- Al2Cu [P-3m1], Pd substituting for Cu, 1 in 9: PET-OMat-S (machine-learned potential) ΔE_sub -1.33 eV
- Sn3SiS8 [C2/m, monoclinic], nanosheet, layer count 2: PBE+D3(BJ) ionization potential 6.55 eV
- Ga3TeSe2, nanosheet: r²SCAN (remark: doubtful: it includes the strain energy of another functional's geometry) formation enthalpy -0.59 eV per atom
- Hf2ZrTiN4Br4 [Fmm2]: LDA (remark: doubtful: it includes the strain energy of another functional's geometry) formation enthalpy -1.92 eV per atom
- Ti2Si3C5 [Cm], B substituting for C (site 1 of 5), 1 in 15: GGA-PBEsol ΔE_sub 1.71 eV
- Hf3TiO8 [Fmm2, orthorhombic], La_Hf center (4-fold site), substitution level 1/6: GGA-PBEsol net spin magnetic moment per cell 0.986 Bohr magnetons, largest single-site spin moment (m_max) 0.114 Bohr magnetons
- BiSbTe3 [Cm, monoclinic], nanosheet, layer count 2: PBEsol+D3 calculated minimum direct band gap 0.516 eV
- β-MoSi2 [P6222, hexagonal], Mo_Si× center, 27-atom host supercell, Mo-rich regime: GGA-PBEsol defect formation energy 2.19 eV
- Zr2VCoH6 [Amm2, orthorhombic]: r²SCAN DOS within ~0.4 eV of EF 0.316 states/eV per atom, spin polarization P close to the Fermi level -29.02 %, largest single-site spin moment (m_max) 0.981 Bohr magnetons
- CaH4CdO4, V_H× center (site 1 of 2) in a sheet, supercell of 20 atoms: GGA-PBE net spin magnetic moment per cell 1 Bohr magnetons, largest single-site spin moment (m_max) 0.455 Bohr magnetons
- NbP [I41md], (110) surface, 5.9 Å film: GGA-PBE surface energy per unit area 2.16 J/m2
- NiAl(10-10) [R-3m, rhombohedral], thickness t = 3.9 Å: PET-OMat-S (machine-learned potential) surface energy per unit area 1.51 J/m2
- KCrO2 [C2/m, monoclinic]: r²SCAN largest single-site spin moment (m_max) 2.443 Bohr magnetons
- MoWSe4, sheet: PET-MAD-S 1.6+D3(BJ) (machine-learned potential) (remark: doubtful: the cell and its end members may not have kept one structure) E_mix (reference: MoSe2 and WSe2 sheets of the same type) -0.119 meV per atom
- K4BePAs(11-20) [R3m, rhombohedral], thickness t = 11.3 Å: GGA-PBE surface energy per unit area 0.30 J/m2
- zinc-blende GaP [F-43m], neutral P-on-Ga antisite, 32-atom cell, P-rich: GGA-PBEsol defect formation energy 1.92 eV